Compound & Symmetry & Case & Method & Computed widest gap near the Fermi level [eV] & Computed gap between filled and empty levels [eV] & experimental value \\
\hline
In2GaAl2P5 & Cm & - & SCAN & 1.440 & 1.440 & - \\
ordered Hf$_{0.5}$Ti$_{0.5}$O$_{2}$ & P$\bar{4}$2$_{1}$m, tetragonal & - & LDA & 2.337 & 2.337 & Hf0.5Ti0.5O2 (orthorhombic, Pbcn): optical gap = 3.42 eV (film, as deposited, indirect allowed transition, XPS Hf:Ti 0.48:0.52, optical absorption) \\
GaAlB$_{2}$N$_{4}$ & R3m, rhombohedral & - & mBJ & 3.955 & 3.955 & - \\
InGa$_{7}$Se$_{7}$S & P3m1, trigonal & - & HSE06@PBE & 1.479 & 1.479 & - \\
GeTiO$_{4}$ & Cmmm, orthorhombic & - & HSE06 & 2.761 & 2.761 & - \\
In$_{3}$Al$_{2}$AsP$_{4}$ & P1, triclinic & mercury at the indium position (Hg$_\text{In}$) (site 1 of 3), 1 in every 9 substituted & PBE & 0.938 & 0.000 & - \\
beta-PbO & Pbcm, orthorhombic & antimony at the lead position (Sb$_\text{Pb}$), 1 in every 16 substituted & LDA & 1.708 & 0.000 & undoped PbO (orthorhombic, Pbcm): band gap = 2.7 eV (indirect) \\
rutile TiO$_{2}$ & P4$_{2}$/mnm, tetragonal & hafnium at the titanium position (Hf$_\text{Ti}$), 1 in every 8 substituted & HSE03 & 3.231 & 3.231 & undoped TiO2 (rutile, P42/mnm): band gap = 3.0 eV \\
La2PbSnO6 & R-3 & neutral O vacancy, 30-atom cell & PBE & 1.684 & 1.684 & - \\
B$_{2}$CSe & R3m, rhombohedral & - & HSE06 & 1.421 & 1.421 & - \\
PbTiO3 & Pm & Bi substituting for Pb, 1 in 6 & LDA & 2.196 & 0.000 & - \\
zircon-type LuAsO$_{4}$ & - & phosphorus at the arsenic position (P$_\text{As}$), 1 in every 8 substituted & r2SCAN & 4.757 & 4.757 & - \\
In$_{2}$Ga$_{3}$Al$_{2}$As$_{7}$ & P1, triclinic & neutral arsenic vacancy (V$_\text{As}$) (next to 3 Al and 1 In), supercell size: 28 atoms & HSE06 & 0.424 & 0.000 & - \\
CdHgZnS$_{3}$ & P3m1, trigonal & - & r2SCAN & 0.894 & 0.894 & - \\
ordered In$_{0.5}$Ga$_{0.5}$Se & - & neutral indium antisite on the gallium site (In$_\text{Ga}$) in a sheet, supercell size: 32 atoms & PBE0@PBE & 2.982 & 2.982 & - \\
ScGa$_{3}$Al$_{2}$N$_{6}$ & P3m1, trigonal & neutral scandium antisite on the aluminum site (Sc$_\text{Al}$) (site 2 of 2), supercell size: 36 atoms & HSEsol & 3.915 & 3.915 & - \\